First-principles data

Q: What does DFT (PBEsol) give for AgBa₂ (space group P31m)?
A: The mean density of states in a window of roughly ±0.4 eV centred on E_F is 1.146 states/eV per atom.